First-principles data

- ordered In0.875Al0.125P0.875As0.125 (space group Pm, no. 6), +1% (001) biaxial strain: MACE-MPA-0 (machine-learned potential) atomic volume 27 Å³ per atom
- ordered Rb0.5Li0.5TaO3 (space group Amm2, no. 38), -2% (001) biaxial strain: mBJ theoretical bandgap 3.9 eV